## Ba2TiSi2O8 (space group P4bm)
DFT (LDA) results
remark: doubtful
CBM effective mass: 2.65 m₀

## KLi2AuO2 (space group I4mm)
DFT-PBE results
CBM effective mass: 1.14 m₀

## LiAg3O2 (space group Ibam), +2.25% shear strain between [010] and [001]
DFT-PBE results
CBM effective mass: 1.40 m₀

## Ba2LaNbO6 (space group C2/m), (100) in-plane biaxial strain of +2%
DFT-PBE results
CBM effective mass: 0.87 m₀

## Sr2HfGeO6 (space group Fm-3m)
DFT (LDA) results
remark: doubtful
CBM effective mass: 0.63 m₀

## α-TiNBr, (001) in-plane biaxial strain of +1.5%
WC results
remark: doubtful
CBM effective mass: 0.24 m₀

## W2TeO9 (space group Cmmm), sheared by +3% between the [001] and [010] axes
DFT-PBE results
remark: doubtful
CBM effective mass: 0.26 m₀

## vacancy-ordered double perovskite Cs2PbCl6 (space group Fm-3m)
DFT-PBE results
CBM effective mass: 0.63 m₀

## Zn4Te3Se (space group P-43m)
revTPSS results
CBM effective mass: 0.10 m₀

## ordered ScIn0.5Ga0.5S3 (space group R3)
DFT-r2SCAN results
remark: doubtful
CBM effective mass: 0.55 m₀

## TiSnS4 (space group P3m1), external pressure of 1.5 GPa
PBE+rVV10L results
remark: doubtful: the gap is so narrow that the bands may be inverted
CBM effective mass: 0.67 m₀

## GeHf2O6 (space group C222)
DFT-PBE results
CBM effective mass: 0.63 m₀